Compound, Symmetry, Method, ωp [eV], RMS Fermi velocity [×10⁵ m/s], λ × ρ0 [×10⁻¹⁶ Ω m²], Smallest principal plasma frequency [eV], Maximum plasma energy ħω_p [eV], Electrical resistivity times electron mean free path (ρ·λ) for transport along the best axis [×10⁻¹⁶ Ω m²]
hexagonal TiZrAsP, P6̄m2, DFT-r2SCAN, 2.54, 3.58, 29.5, 1.90, 2.81, 25.2
tetragonal Th₅GeSb₄, I4/m, r2SCAN+rVV10, 3.96, 5.42, 17.7, 3.80, 4.27, 16.1
orthorhombic Al₉Zn₂Ca₃, Immm, DFT-r2SCAN, 4.29, 6.76, 19.0, 3.94, 4.80, 15.4
monoclinic PdYSi₃, P2/m, DFT-r2SCAN, 3.82, 6.71, 24.1, 2.47, 4.59, 17.4